DFT results

Crystal, Symmetry, Functional, Remark, E_form [eV per atom]
AlGaY2N4, C2/m, r2SCAN meta-GGA, -, -1.24
Zn2V6N, P4/mmm, SevenNet-0 (machine-learned potential), -, -0.34
ZnAuPtPd2, Cmcm, DFT (PBEsol), -, -0.25
AlCu4Co2, C2/m, GAM, doubtful: it includes the strain energy of another functional's geometry, 0.05
TaGa2SbO8, Cmmm, MACE-MPA-0 (machine-learned potential), -, -2.15
GaAu6, R-3, r2SCAN meta-GGA, doubtful: it includes the strain energy of another functional's geometry, -0.01
NbCr2TiO8, C222, DFT (PBEsol), -, -2.47
Sn4Au4YLa3, C2/m, r2SCAN+SOC, doubtful: it includes the strain energy of another functional's geometry, -0.93